First-principles data

Crystal, Space group, Case, Functional, Remark, Result
WTiSe2Te2, "P-6m2, hexagonal", "point defect S_Te, sublattice concentration 1/8", rev-vdW-DF2, -, D(E) averaged from about 0.4 eV below to about 0.4 eV above EF 0.494 states/eV per atom
In4Al2As3Sb3, "Cm, monoclinic", -, DFT (PBE), -, length of lattice vector a 22.96 angstrom; lattice parameter b 4.419 angstrom; cell parameter along the c axis 7.640 angstrom; density 5.006 g/cm³; ⟨dNN⟩ 2.640 angstrom; angle β between the conventional lattice vectors a and c 109.2 deg
MgZn2O3, "P3m1, trigonal", "point defect Cu_Zn (site 3 of 4), dopant: Cu, 25%", DFT (PBE), -, calculated HOMO-LUMO energy gap ΔEHL 0.000 eV
Fe2CoNi, Imm2, "(100) surface, 7.4 Å film", DFT-LDA, -, D(E) averaged from about 0.2 eV below to about 0.2 eV above EF 1.051 states/eV per atom; spin polarisation of the electronic states near the Fermi level -62.41 %; largest atomic spin magnetic moment 2.851 μB
ordered Cs0.5Rb0.5O, "Imm2, orthorhombic", -, PBE+D3, -, conduction-band effective mass 0.60 mₑ
ordered W0.5Mo0.5STe, "Cm, monoclinic", -, r2SCAN+D3(BJ), -, hole effective mass (harmonic mean over directions) 0.888 mₑ
CdMn3Se4, P3m1, "Bi substituting for Se (site 4 of 4), under +2.4% of biaxial strain in the (0001) plane, 25% Bi", DFT (PBE), -, M_tot per cell 14 μB; largest atomic spin magnetic moment 4.368 μB
Hf2TiS6, C2/m, "sheet, 2 layers", PBE+D3(BJ), -, calculated Eg^dir 0.512 eV
ordered SnSe0.5S1.5, "P-3m1, trigonal", -, PBE+D3(BJ), -, volume 23.3 Å3/atom
Ag8Br2SI5, P3m1, far pair, PET-OMat-S (machine-learned potential), -, E(pair) − E(isolated defects) 0.253 eV
ordered In0.5Al0.5Sb, "P3m1, trigonal", "point defect Ge_Al, -1% biaxial strain in the (0001) plane, 1/9 doping", DFT (PBEsol), doubtful, M_tot per cell 0.382 μB; largest atomic spin magnetic moment 0.039 μB
Ti3S5Se, "P3m1, trigonal", "point defect As_S (site 2 of 5), sublattice concentration 1/20", DFT-LDA, -, D(E) averaged from about 0.4 eV below to about 0.4 eV above EF 0.302 states/eV per atom